Calculations on a Si atom (in C2H6ClSi; bonded to 2 C and Cl, and to N of the surface) of the adsorbed product of the step N-H* + SiMe3Cl → N-SiMe2Cl* + CH4 on NH₂/NH-terminated β-Si₃N₄(0001) with 6.0 NH₂ nm⁻² and 6.0 NH nm⁻² (coverage 0.67 per nm²) with r2SCAN on r2SCAN+rVV10 geometries (remark: the product may have lower forms) yield a ground-state q_Bader(Si) of 2.89 e, a final-state Bader charge of Si, including the core-hole charge of 2.29 e and an increase in the adsorbate's Bader electron population with the core hole (an overestimate of the charge transfer) of 0.32.
Calculations on an O atom (bonded to 3 Ga; 3.09 Å from the defect) at an O vacancy (charge +2; the missing O was bonded to 1 In, 1 Ga and 1 Zn; nearest metals In at 2.2 Å, Ga at 2.5 Å, Zn at 2.7 Å, Zn at 3.0 Å and Ga at 3.8 Å) in a-In–Ga–Zn–O with cation ratio In:Ga:Zn = 1:3:2 with r²SCAN (remark: such values missed their lab check; a learned potential made the glass; includes a lasting rearrangement of the glass) yield a ¹⁷O QCC (C_Q) of 5.89 MHz and an asymmetry ηQ of the quadrupole coupling tensor of 0.27.
With scalar-relativistic r2SCAN, we obtain for an isolated pair of neutral Ca and Y atoms (lowest electronic state found, spin-unrestricted) a net number of unpaired spins at a separation of 0.6 Å of 3, a net number of unpaired spins at a separation of 0.7 Å of 3, a net number of unpaired spins at a separation of 0.8 Å of 3, a net number of unpaired spins at a separation of 0.9 Å of 3, a net number of unpaired spins at a separation of 1 Å of 3 and a net number of unpaired spins at a separation of 1.1 Å of 5.
Calculations on Li/Zr co-substituted wurtzite GaN with cation-site fractions of 2.08% Li and 4.17% Zr (stress-free, one quasi-random Ga45Zr2LiN48 cell) with PBEsol (remark: not checked against measurements) yield a k_t² of 2.3 %.